First-principles data

r2SCAN+U predicts that a random alloy of ZnVRhO4 (I41/amd, No. 141) has a heat of mixing of -1.7 meV atom⁻¹, an interaction parameter of mixing Ω_mix of -0.023 eV per shared site, a net spin magnetic moment per atom of 0.00 μB per atom, a theoretical density of 6.21 g/cc and a (V − V_Vegard)/V_Vegard of -0.1 %.